PBE gives Lu1 Ni1 P2 (space group Cmmm, #65) a unit-cell parameter a of 5.419 Å, a cell length b of 17.86 Å and a c-axis length of 7.517 Å.